First-principles data

MACE-MPA-0 (machine-learned potential) run on anti-CdI2-type Ti2O finished: volume per atom = 12.2 A^3/atom
HSE06 run on Ba3GaN3, thin (0001)-oriented layer, thickness ≈ 8 Å, indices referred to the ordered cell, Sc substituted for the outermost Ga finished: computed E_gap = 1.12 eV
PBE+D3(BJ) run on tetradymite-type Bi2Se2Te, 2D sheet, layer count 2 finished: E_vac − E_VBM = 5.49 eV
PBEsol run on hexagonal NbSiC2 [P63mc], tantalum atom occupying a niobium lattice site (Ta_Nb) (site 2 of 2), 25% Ta-doped finished: DOS within ~0.4 eV of E_F = 0.390 states/eV per atom
PET-OMAD-S (machine-learned potential) run on monoclinic ordered Si2.5Ge1.5C [Cm], aluminum atom occupying a silicon lattice site (Al_Si) (site 3 of 5), substituted fraction x = 1/15 finished: ΔE_sub = 0.44 eV
r²SCAN run on rhombohedral MgPb [R-3m] finished: total DOS at the Fermi energy = 0.265 states/eV per atom, Fermi velocity averaged over the Fermi surface = 13.96 10⁵ m/s
LDA run on ZrGaH3 [Cmcm] finished: computed E_gap = 0.00 eV
PBEsol run on (010)-oriented monoclinic ordered Hf0.5Zr0.5O2 surface [Pc], 10.5 Å thick film finished: E_vac − E_VBM = 7.24 eV